DFT results

formula & symmetry & functional & calculated E$_g$ [eV] \\
\hline
K8Sb2Se & P3m1 & HSE06 & 0.87 \\
Fe9Ga & R-3m & r²SCAN & 0.00 \\